crystal & case & theory & remark & transition level above valence band of Al0.25Ga0.75N (+2/+1) [eV] & transition level above valence band of Al0.25Ga0.75N (+1/0) [eV] & transition level above valence band of Al0.25Ga0.75N (0/-1) [eV] \\
\hline
N on O's site near the interface of SiO2 on the polar faces of Al0.25Ga0.75N & 1.1 Å into the amorphous SiO2 from interface 1, the metal face, (0001), of Al0.25Ga0.75N against SiO2, at a site bonded to 1 Al + 1 Si & TASK & one site in one model; the same calculation in HSE06 missed its lab check & 0.18 & 0.57 & 2.27 \\